[PET-OMat-S (machine-learned potential)] Sr2VTaO6 in #123: cell volume per atom = 13 Å^3/atom